Calculated properties

Crystal  Space group  System  Method  Remark  Result
ordered LaP0.5As0.5  P4/mmm  -  DFT-PBEsol  -  volume 27.6 Å³/atom
Ti6NbAl5  Cmmm  +0.8% biaxial strain in the (010) plane  DFT (r2SCAN)  -  lattice constant a 4.558 Å; lattice constant b 13.56 Å; lattice constant c 6.393 Å; density 4.328 g/cm³; mean distance to the nearest neighbour 2.721 Å; shortest distance from Ti to its first shell of neighbours 2.682 Å
MnSi  P213  lattice fixed to that of WSi  PBEsol+DMFT  -  largest lasting moment of a d shell in the paramagnet 1.931 μB; largest instantaneous moment of a d shell 2.652 μB; mass enhancement of the quasiparticles 4.228
Cs2La2TeSe3  P3m1  biaxial ε∥ = +2%, (11-20) plane  hybrid DFT (HSE06)  doubtful  mean electron mass 0.55 m_e
NpCuSbO  P4/nmm  -  hybrid DFT (HSE06)  -  largest spin moment on one atom 3.533 μB
Y2Ni2Ga3  C2/m  -  GAM  -  volume 18.0 Å³/atom
Sr2Sc2O5  P4/mmm  -2.25% biaxial strain in the (100) plane  rigid-ion Morse (force field)  -  volume 14.5 Å³/atom
C10H8N2S2  P21/c  P = 1 GPa  HISS  -  computed band gap 3.90 eV
ZnZr4In5  P4/mmm  -  hybrid DFT (HSE06)  doubtful: it includes the strain energy of another functional's geometry  energy of formation -0.27 eV/atom
WSTe  P3m1  -  r2SCAN+rVV10  -  volume 21.7 Å³/atom
WAs2  C2/m  biaxial ε∥ = +2.4%, (100) plane  DFT (r2SCAN)  -  density of states within about 0.2 eV of the Fermi level 0.342 states/eV per atom; energy relative to the unstrained cell 16.66 meV/atom; mean in-plane stress, positive in tension 6.510 GPa
C4H12Br2CuN20  P4nc  -  HISS  -  largest spin moment on one atom 0.780 μB
GaAl4As4Sb  Imm2  +1.5% equibiaxial strain in (001), other strain components zero  DFT (r2SCAN)  -  hole mass (harmonic mean over directions) 0.234 m_e; energy relative to the unstrained cell 5.204 meV/atom; mean in-plane stress, positive in tension 2.276 GPa
NaLa2TlTe4  P2/m  -  vdW-DF-cx  doubtful: it includes the strain energy of another functional's geometry  energy of formation -1.26 eV/atom
Y2Ni4AlSi3  P-4m2  -  hybrid DFT (HSE06)  doubtful: it includes the strain energy of another functional's geometry  energy of formation -0.86 eV/atom
Zr2Pt3  Cmcm  -  SOGGA  -  volume 17.3 Å³/atom